DFT results

crystal, symmetry, case, functional, remark, result
Cu₃Sn, No. 194, -, HSE06, doubtful, DOS within ~0.2 eV of EF 0.216 states/eV per atom
BaSrMgB₂S₆, No. 8, "ε_biax = +2% in the (100) plane, all other strains zero", r2SCAN, without LO-TO splitting, highest phonon wavenumber at q = 0 (without LO–TO splitting) 846 cm⁻¹
MgIrGa, I4mm, -, PBEsol+SOC, -, DOS within ~0.2 eV of EF 0.378 states/eV per atom
ordered In₀.₂₅Ga₀.₇₅As, No. 25, biaxially strained by -0.5% in the (010) plane, HSE06, without LO-TO splitting, highest phonon wavenumber at q = 0 (without LO–TO splitting) 269 cm⁻¹
Ba2AgO2F, R-3m, -, PBEsol, doubtful, electron band mass 0.94 m₀
CuPO₄, No. 82, -, PBEsol, -, cell volume per atom 12.1 Å³ per atom
YScAg₄, No. 12, "ε_biax = +1.5% in the (010) plane, all other strains zero", optB86b-vdW, -, DOS within ~0.2 eV of EF 0.440 states/eV per atom
Pd₂Cu₂Sn, No. 107, in the Au₂Cu₂Sn lattice, PBEsol, -, DOS within ~0.2 eV of EF 0.410 states/eV per atom
B19 TiAu, -, biaxially strained by -2% in the (100) plane, PET-OMat-S (machine-learned potential), -, "strain energy 10.14 meV/atom; average in-plane normal stress (+ tensile, − compressive) -4.885 GPa"
Sc2CoIn, P4/mmm, -0.5% biaxial strain in the (100) plane, HISS, -, magnetic moment per atom 0.30 Bohr magnetons per atom
lithium niobate-type ZnGeO₃, -, -, PBEsol, -, cell volume per atom 9.6 Å³ per atom
Cs2AcLaSe2S2, P2/m, -, TM, doubtful, electron band mass 0.53 m₀
CaMg₃O₂S₂, No. 5, -, SevenNet-l3i5+D3(BJ) (machine-learned potential), -, E_form -2.14 eV per atom
Fr2AsCl5, I4mm, -, PBEsol, -, directional harmonic mean hole mass ⟨1/mh*⟩⁻¹ 2.655 m₀; Hill-averaged shear modulus GH 5.26 GPa; aggregate Young's modulus Y (VRH) 13.46 GPa; single-crystal elastic constant C11 15.39 GPa; single-crystal elastic constant C12 6.19 GPa
KScS₂, No. 166, -, PBEsol, without LO-TO splitting, highest phonon wavenumber at q = 0 (without LO–TO splitting) 331 cm⁻¹
FrYSe2, R-3m, +0.8% uniaxial strain along [11-20], HSE06, -, mean transverse strain ε_trans -0.186 %